First-principles data

Within r²SCAN+rVV10//rev-vdW-DF2, scission of SiF2I2* into SiF2I* and I* on the (011) face of IrSi terminated by Si (axes b < a < c) (remark: not checked against measurements) is found to have a surface reaction energy ΔE, each adsorbate in its own cell of -2.12 eV.
Within RPBE//r²SCAN+rVV10, the reaction O-H* + O-SiH2Cl* → (O)2SiH2* + HCl (later ligand exchange; following O-H* + SiH2Cl2 → O-SiH2Cl* + HCl; the grafted Si is bonded to one O of the surface) on α-Al2O3(0001), hydroxylated, 15.3 bridging OH groups/nm² (1.37 nm² surface cell) (remark: not checked against measurements) is found to have a reaction energy to the separated products of 0.39 eV, a ΔE(ads. products), pre-desorption reaction energy of 0.46 eV and an E_des of the gaseous product of -0.08 eV.
Within optB88-vdW//r²SCAN+rVV10, the reaction Cl* + PH2(tBu) → PH(tBu)* + HCl (PH2(tBu) = (tert-butyl)phosphine) on Si(100)-(2×1):Cl with one Cl per dimer atom (1.18 nm² supercell) (remark: not checked against measurements) is found to have a reaction energy from the separated reactants to the adsorbed products of 0.15 eV, a reaction energy including product desorption, relative to the separated reactants of 0.41 eV and a product desorption energy of 0.26 eV.
Within RPBE//rev-vdW-DF2, CH2CHCH(ads) → CH2CCH(ads) + H(ads) on RhAl(110) with mixed Al/Rh termination (remark: not checked against measurements) is found to have a surface reaction energy ΔE, each adsorbate in its own cell of -0.35 eV.
Within optB88-vdW//rev-vdW-DF2, the reaction CH3C(CH2)NH* → CH3C(CH2)N* + H* on Ni/Si-terminated NiSi(111) (remark: not checked against measurements) is found to have a surface reaction energy ΔE, each adsorbate in its own cell of -0.12 eV.
Within rev-vdW-DF2 on r²SCAN+rVV10 geometries, the reaction Si-O + HF → Si-F + H-O of one molecule with one Si-O bond in amorphous Si36O75H6 cell representing SiO2 with one OH per six silicon atoms (at a typical Si–O–Si linkage of 131°, breaking bond 1.62 Å, target Si bonded to 4 O, leaving O to 2 Si) (remark: the same calculation in r2SCAN+rVV10 missed its lab check on reaction energies; the glass is a bond-switching model; the attacked bond doesn't fully break) is found to have a product-state energy with the free molecule plus empty glass as the zero of energy (negative = more stable) of 0.12 eV.
The reaction N-TaCl4* + NH3 → N-TaCl3(NH2)* + HCl (co-reactant's ligand exchange; following N-H* + TaCl5 → N-TaCl4* + HCl; the grafted Ta is bonded to one N of the surface; one surface proton has also moved) on β-Si3N4(0001) terminated with 6.0 NH2 and 6.0 NH groups per nm² (1.50 nm² surface cell) was studied in rev-vdW-DF2//r²SCAN+rVV10 (remark: not checked against measurements; other bonds change too), where its E_rxn (separated products vs. separated reactants) equals 0.90 eV, its ΔE_rxn from the separated reactants to the adsorbed products, prior to desorption equals 0.07 eV and its E_des of the gaseous product equals 0.83 eV.
Within r²SCAN+rVV10//rev-vdW-DF2, the reaction Ru(C2H5)Cp(CO)2* + O* → Ru(C2H4)Cp(CO)2* + OH* on Ru(10-15) (remark: this method puts whole depositions too far uphill) is found to have a surface reaction energy ΔE, each adsorbate in its own cell of -1.38 eV.
Within RPBE//rev-vdW-DF2, AlHF(a) → AlH(a) + F(a) on the Rh(111) facet (remark: this method puts whole depositions too far uphill; a bond is so stretched that an adsorbate may be little more than its pieces) is found to have a surface reaction energy ΔE, each adsorbate in its own cell of 2.37 eV.
Within r²SCAN+rVV10//rev-vdW-DF2, detachment of PF3 from surface-bound Mo(PF3), with both PF3 and Mo staying adsorbed, on Mo(110) (remark: this method puts whole depositions too far uphill) is found to have a surface reaction energy ΔE, each adsorbate in its own cell of 0.32 eV.
The reaction SiMe3(NEt2) → C7H18NSi* + H* (by C-H scission, with the H going to the surface's N; SiMe3(NEt2) = (diethylamino)trimethylsilane) on bare TiN(100) (1.16 nm² cell) was studied in RPBE//r²SCAN+rVV10 (remark: not checked against measurements), where its reaction energy from the separated reactants to the adsorbed products equals 2.25 eV.
Within optB88-vdW//r²SCAN+rVV10, the reaction Hf(NMe2)4 → Hf(NMe2)3* + NMe2* (Hf(NMe2)4 = tetrakis(dimethylamido)hafnium) at a full inhibitor layer of butyl(dimethylamino)dimethylsilane (bound by SiMe2(nBu)(NMe2) → SiC8H20N* + ½ H2; 2.0 per nm²), less one molecule per cell, on W(110) (clean surface) (1.48 nm² supercell) (remark: not checked against measurements) is found to have a reaction energy from the separated reactants to the adsorbed products of -1.51 eV.
Within optB88-vdW//r²SCAN+rVV10, the reaction Hf(NMe2)4 → Hf(NMe2)3* + NMe2* (Hf(NMe2)4 = tetrakis(dimethylamido)hafnium) at a full inhibitor layer of ethanol (bound by EtOH → C2H5O* + ½ H2; 5.4 per nm²), less one molecule per cell, on bare Co(0001) (1.47 nm² cell) (remark: not checked against measurements; the reference layer relaxed to a lower form) is found to have a reaction energy from the separated reactants to the adsorbed products of 1.12 eV.
The reaction Cl* + H* → HCl(g) (recombinative desorption) at neighbouring atoms of two dimers in one row (Ge-Cl and Ge-H) on otherwise clean 2×1-reconstructed Ge(001) with the first atom's dimer partner replaced by one B atom (2.56 nm² surface cell) was studied in RPBE//r²SCAN+rVV10 (remark: not checked against measurements), where its reaction energy to the separated products equals 1.15 eV, its ΔE(ads. products), pre-desorption reaction energy equals 1.16 eV and its E_des of the gaseous product equals -0.01 eV.
Within r²SCAN+rVV10//rev-vdW-DF2, CH2CCHCH(a) → CH2CCHC(a) + H(a) on the Ir(111) facet (remark: not checked against measurements) is found to have a surface reaction energy ΔE, each adsorbate in its own cell of -0.04 eV.
the reaction CH2* → CH* + H* on Hf/N-terminated HfN(100) was studied in RPBE//rev-vdW-DF2 (remark: not checked against measurements; the program warned about an electronic state), where its surface reaction energy ΔE, each adsorbate in its own cell equals 0.80 eV.